[r2SCAN] Sr2Zn (I4/mmm): ρph(300 K) in the ab plane = 23.27 μΩ-cm, phonon resistivity ρph parallel to c at T = 300 K = 19.99 μΩ-cm, electron-phonon coupling parameter = 0.275, electronic mean free path at T = 300 K = 10.01 nm
[PBEsol] L11 PtPd: ρph(300 K) in the ab plane = 8.173 μΩ-cm, phonon resistivity ρph parallel to c at T = 300 K = 8.850 μΩ-cm, electron-phonon coupling parameter = 0.391, electronic mean free path at T = 300 K = 6.921 nm